Simulation summary

Calculations on Pd6AuCu2Sn3 [Pmmm] with HSE06 yield a mean atomic volume of 15.9 Å³ per atom. Calculations on Sr3CaO12 [C2] (shear strain of +5.4% between the [010] and [001] directions) with GLLB-SC yield a reciprocal of the direction-averaged inverse hole effective mass of 2.768 m_0. With HSE06, we obtain for Ba5Mg [P4/mmm] a computed bandgap energy of 0.00 eV. Calculations on Sr2IrPt3Al4 [P-4m2] with PBEsol (remark: without LO-TO splitting) yield an ω_max(Γ) of 347 1/cm. With HSE06, we obtain for OsTe2Br12 [C2/m] a magnetic moment per atom of 0.13 μB per atom. With r2SCAN, we obtain for MgHgZnTe3 [Imm2] a mean atomic volume of 32.5 Å³ per atom. With vdW-DF3-opt2, we obtain for PtPd3Ga4 [R3] an electronic DOS in a window of about ±0.2 eV centered on the Fermi energy of 0.251 states/eV per atom. Calculations on Cs2MoI6 [P-3m1] with r2SCAN yield a ΔE_f of -1.14 eV per atom. With vdW-DF3-opt1, we obtain for TaMoSi2C4 [P3m1] (P = 4 GPa) an electronic DOS in a window of about ±0.2 eV centered on the Fermi energy of 0.391 states/eV per atom. With PBEsol, we obtain for HfZrCo4 [P-3m1] (remark: without LO-TO splitting) an ω_max(Γ) of 313 1/cm. Calculations on HgZn4S2Te3 [Cm] with PET-OMAD-S (machine-learned potential) yield a VRH shear modulus G of 23.10 GPa, a Young's modulus (Voigt–Reuss–Hill average) of 60.69 GPa, a Poisson's ratio (Hill) of 0.314, a longitudinal sound velocity v_l (polycrystalline) of 3.779 km/s, a transverse elastic wave velocity in the polycrystal of 1.969 km/s and a θ_D from the mean sound velocity of 223.3 K. Calculations on Cr3Pt4 [I4/mmm] (on the lattice of Cr3Rh4) with PBEsol yield a computed bandgap energy of 0.00 eV. Calculations on LaPdPb [P-6m2] with SCAN+rVV10 yield a ΔE_f of -0.91 eV per atom. With vdW-DF-cx, we obtain for Ca3YNP2 [Immm] a computed minimum direct band gap of 0.808 eV. With DSH, we obtain for beta-FeSi2 (biaxially strained by -1% in the (010) plane) a computed minimum direct band gap of 1.589 eV. When unstrained FeSi2 (β, Cmce) is measured, the smallest direct gap is 0.87 eV (298 K, optical measurements). Calculations on F [R-3m] with rVV10 (remark: doubtful: two programs disagree under rVV10) yield a computed bandgap energy of 2.16 eV. Calculations on Ca2TeF2 [P-3m1] (biaxially strained by -0.5% in the (11-20) plane) with MACE-MPA-0 (machine-learned potential) yield a mean atomic volume of 21.1 Å³ per atom. Calculations on PtSSe [P3m1] (biaxially strained by -1.5% in the (0001) plane) with rev-vdW-DF2 yield a mean atomic volume of 19.4 Å³ per atom. With PET-OMat-S (machine-learned potential), we obtain for Co3PtNi2 [I4_1/amd] (+2.4% equibiaxial strain in (001), other strain components zero) a strain energy E_s of 15.86 meV atom⁻¹ and an average in-plane stress (tensile positive) of 8.791 GPa. With LDA, we obtain for C14H10N4S4 [C2/m] an electronic DOS in a window of about ±0.4 eV centered on the Fermi energy of 0.172 states/eV per atom. With SOGGA, we obtain for CrAg2 [Cmcm] (in the CrPt2 lattice) an electronic DOS in a window of about ±0.2 eV centered on the Fermi energy of 0.658 states/eV per atom, a spin polarization near the Fermi level of 33.11 % and a maximum local spin moment of 3.458 μB. With HSE06, we obtain for stannite-type Cu2ZnSiTe4 (+3% equibiaxial strain in (110), other strain components zero) a nearest-neighbor distance averaged over all atoms of 2.607 Å, a smallest first-neighbour distance of tellurium of 2.570 Å and a largest Te–ligand distance in the first coordination shell of 2.768 Å. With PBEsol, we obtain for Hf5Fe [C2/m] (+0.5% uniaxial strain along [001]) a mean atomic volume of 19.3 Å³ per atom. With HSE06, we obtain for Sc2Ag2Cu2MgIn [P-4m2] (in the Sc2Ag2Cu2InGa lattice) an elastic tensor component C33 of 123.8 GPa, an elastic tensor component C44 of 61.85 GPa, a Poisson's ratio (Hill) of 0.337, a longitudinal sound velocity v_l (polycrystalline) of 4.716 km/s, a transverse elastic wave velocity in the polycrystal of 2.338 km/s and a θ_D from the mean sound velocity of 302.8 K. Calculations on BaOsSbO6 [P312] with AM05 (remark: doubtful: it includes the strain energy of another functional's geometry) yield a ΔE_f of -1.61 eV per atom. Calculations on Zr2Ta2Ge3 [C2/m] with PBEsol yield a mean atomic volume of 17.9 Å³ per atom. With LDA, we obtain for NbCoNiAl [P-43m] a computed bandgap energy of 0.00 eV. With optB88-vdW, we obtain for Sr4Ag4AsPBi2 [P3m1] a computed bandgap energy of 0.00 eV. With HSE06, we obtain for Sr3Ga2Cu2O5Se2 [I4/mmm] (uniaxial strain ε = +0.5% along [100]) a computed minimum direct band gap of 1.062 eV. Calculations on Bi4STe5 [Cm] (shear strain of +0.75% between the [010] and [001] directions) with MACE-MPA-0+D3(BJ) (machine-learned potential) yield a strain energy E_s of 0.123 meV atom⁻¹ and a shearing stress of 0.160 GPa. With MACE-MPA-0 (machine-learned potential), we obtain for LaCoIr [Imma] (P = 5 GPa) a mean atomic volume of 17.4 Å³ per atom. With HSE06, we obtain for LaFe2Sn [P6_3/mmc] (in the LaFe2Ge lattice) a computed bandgap energy of 0.00 eV.